{"formula": "low-density amorphous InGaZnO4 (4.75 g/cm³) with one O atom replaced by F", "case": "mean over sites", "xc": "DFT-HSE06", "remark": "a learned potential made the glass; not checked against measurements; some of its traps are shallow in r2SCAN, and may ionise in a larger cell", "trap depth Ec − Et (+/-) [eV]": -0.28}